{"formula": "intermetallic La₂PdZn₇", "sg": "P4̄m2", "xc": "DFT-r2SCAN", "interband ε2 (3 eV)": 6.1, "interband ε2 (5 eV)": 7.7}
{"formula": "intermetallic Sc₆MgBi₂", "sg": "P6̄2m", "xc": "DFT-r2SCAN", "plasma frequency [eV]": 2.05, "rms Fermi velocity [×10⁵ m/s]": 2.14, "resistivity times mean free path [×10⁻¹⁶ Ω m²]": 27.8, "lowest plasma frequency [eV]": 1.64, "highest plasma frequency [eV]": 2.68, "resistivity times mean free path along best axis [×10⁻¹⁶ Ω m²]": 17.3}